HSE06 predicts that a F_O-H_i pair in HfO2 (space group Pca21) (charge -1, spin 1/2, on the O site with 3 Hf at a mean 2.10 Å, about C1 symmetry, nucleus: Hf with 6 O at 2.10 to 2.41 Å, 1 F at 2.13 Å and 1 H at 2.19 Å, 3.52 Å from the atom with the most spin) (remark: hardly checked against measurements for such a metal; this charge is never the stable one; the electron may be partly the host's own; the orbital term is left out, and may be large; the isotropic part lacks core polarization) has a ¹⁷⁷Hf principal hyperfine coupling constant (smallest in magnitude) of 61.7 MHz, an intermediate-magnitude principal value of the ¹⁷⁷Hf hyperfine tensor of 68.7 MHz and a ¹⁷⁷Hf principal hyperfine coupling constant (largest in magnitude) of 85.4 MHz.